{"compound": "gaseous ReO3Cl⁻", "system": "doublet, anion of: chlorotrioxorhenium", "method": "ωB97X-D3(BJ)", "E_ZPE [eV]": 0.270, "lowest harmonic vibrational frequency [cm⁻¹]": 88, "highest harmonic frequency [cm⁻¹]": 1016}
{"compound": "gaseous SbF3⁺", "system": "doublet, cation of: antimony trifluoride", "method": "ωB97X-D3(BJ)", "E_ZPE [eV]": 0.168}
{"compound": "gaseous SFBr⁻", "system": "doublet, anion of: bromofluorosulfur", "method": "ωB97X-D3(BJ)", "E_ZPE [eV]": 0.052}
{"compound": "gaseous Ir(CO)3(NO)", "system": "name: tricarbonyl(nitrosyl)iridium", "method": "ωB97X-D3(BJ)", "E_ZPE [eV]": 0.887}
{"compound": "gaseous CHF2O⁻", "system": "singlet, anion of: difluoromethoxy radical", "method": "ωB97X-D3(BJ)", "E_ZPE [eV]": 0.630, "lowest harmonic vibrational frequency [cm⁻¹]": 424, "highest harmonic frequency [cm⁻¹]": 2897}
{"compound": "gaseous Mo(NtBu)(NMe2)2⁺", "system": "doublet, cation of: (tert-butylimido)bis(dimethylamido)molybdenum", "method": "ωB97X-D3(BJ)", "E_ZPE [eV]": 7.981}
{"compound": "gaseous HfI2⁺", "system": "doublet, cation of: hafnium diiodide", "method": "ωB97X-D3(BJ)", "E_ZPE [eV]": 0.035}
{"compound": "gaseous NbO2Br", "system": "name: bromodioxoniobium", "method": "ωB97X-D3(BJ)", "E_ZPE [eV]": 0.186}